Computed values

1. In2CS (R3m), neutral S vacancy, 28-atom cell, from the pure elements: WC (remark: doubtful: it includes the strain energy of another functional's geometry) E_f 2.3 eV